DFT results

According to SCAN+rVV10, Nb₂Os₃Sn₂ (No. 160) (-3% uniaxial strain along [0001]) has a V/N of 17.2 Å³ per atom. According to HSE06 hybrid DFT, LiSc₄Ru₂ (No. 166) has a minimum optical phonon frequency ω_min at the Γ point (imaginary modes negative) of 95.04 1/cm. At the mTASK level, Mo2Ir3Co3 (Pm) (+1.5% uniaxial strain along [100]) (remark: doubtful) shows an electronic DOS in a window of about ±0.2 eV centered on the Fermi energy of 0.463 states/eV per atom, a spin polarization around the Fermi energy of 1.43 % and a largest local spin magnetic moment μ_spin of 1.790 Bohr magnetons. At the SevenNet-0 (machine-learned potential) level, Hf3CrAl2C2 (P3m1) (remark: without LO-TO splitting) shows an ω_max(Γ) of 592 1/cm.